crystal  symmetry  method  theoretical minimum direct band gap with spin-orbit coupling [eV]
C12H14I2N2O8  P-1  r2SCAN+rVV10  3.68